Computed values

RPBE gives diffusion of F along the (10-12)[1-210] symmetric tilt GB in hcp Ru (remark: the same calculation in r2SCAN missed its lab check) an energy of the substitutional F above the most stable state of F there of 0.00 eV, an energy of the pair of substitutional F and a vacancy on Ru sites above the most stable state of F there of 0.47 eV and an energy of the interstitial F above the most stable state of F there of 0.46 eV.

r2SCAN gives F diffusion along the Σ13 (431)[-111] symmetric tilt grain boundary in bcc W (remark: this method missed its lab check) an energy of the substitutional F above the most stable state of F there of 0.63 eV and an energy of the interstitial F above the most stable state of F there of 0.00 eV.